Calculated properties

As measured, CaSO4 (Cmcm) has a formation enthalpy of -1432.7 kJ/mol (298 K). insoluble anhydrite (calcium sulfate) was studied in r2SCAN, where its enthalpy of formation equals -2.39 eV atom⁻¹.